| Crystal | Symmetry | System | Method | Result |
|---|---|---|---|---|
| Cr2Hf2C3 | R3m | +2% biaxial strain in the (10-10) plane | DFT (r2SCAN) | unit cell dimension a 3.149 Å; c lattice constant 28.14 Å; calculated density 10.07 g/cm^3; mean NN distance 2.085 Å; shortest bond length from C to its first coordination sphere 1.899 Å; longest C–X distance (X = first-shell neighbor) 2.335 Å |
| intermetallic CoIr<sub>4</sub>Zn | P4/mmm | - | DFT (PBEsol) | single-crystal elastic constant C11 561.9 GPa; single-crystal elastic constant C12 148.7 GPa; single-crystal elastic constant C13 197.4 GPa; single-crystal elastic constant C33 383.9 GPa; single-crystal elastic constant C44 144.1 GPa; ν<sub>H</sub> 0.279 |
| intermetallic Ta<sub>2</sub>Nb<sub>5</sub> | C2/m | - | DFT (r2SCAN) | unit cell dimension a 9.887 Å; length of lattice vector b 4.678 Å; c lattice constant 5.478 Å; calculated density 10.89 g/cm^3; mean NN distance 2.826 Å; interaxial angle β in the conventional cell 95.69 degrees |
| intermetallic CeIrAl<sub>4</sub>Ga<sub>2</sub> | P4/mmm | sheared by +6.75% between the [110] and [001] axes | hybrid DFT (HSE06) | DOS near E<sub>F</sub> (about ±0.2 eV) 0.354 states/eV per atom; strain energy per atom 18.78 meV/atom; shear stress 4.862 GPa |
| AgLaAsF | P4/nmm | - | PET-MAD-S 1.6 (machine-learned potential) | V/N 19 Å^3/atom |
| C<sub>20</sub>H<sub>16</sub>Br<sub>4</sub>InS<sub>8</sub>Se<sub>8</sub> | P-1 | under 2 GPa pressure | BEEF-vdW | calculated E<sub>gap</sub> 0.0 eV |
| Mg<sub>2</sub>ZrTaN<sub>4</sub> (magnesium zirconium tantalum nitride) | Imma | Imma site ordering, fraction of unlike pairs = 46% | DFT (PBEsol) | V/N 11 Å^3/atom |
| Nb7Mo | I4/mmm | - | DFT-LDA | DOS near E<sub>F</sub> (about ±0.2 eV) 1.231 states/eV per atom |
| ordered Mg<sub>0.2</sub>Cd<sub>0.4</sub>Zn<sub>0.4</sub>O | C2 | - | hybrid DFT (HSE06) | calculated E<sub>gap</sub> 1.8 eV |
| CuNiPdY<sub>3</sub>Si<sub>3</sub> | P-6 | - | TM | formation energy from the elements -0.8 eV per atom |
| intermetallic MnAu<sub>6</sub>Ag<sub>2</sub> | C2/m | (100) in-plane biaxial strain of +2.4% | DFT (r2SCAN) | unit cell dimension a 9.014 Å; length of lattice vector b 4.147 Å; c lattice constant 8.965 Å; calculated density 15.23 g/cm^3; mean NN distance 2.831 Å; shortest bond length from Ag to its first coordination sphere 2.831 Å |
| Mg<sub>3</sub>Cu<sub>2</sub>Zn<sub>2</sub>P<sub>4</sub> (magnesium copper zinc phosphide) | P-3m1 | - | DFT (r2SCAN) | unit cell dimension a 3.910 Å; c lattice constant 13.48 Å; calculated density 4.231 g/cm^3; mean NN distance 2.452 Å |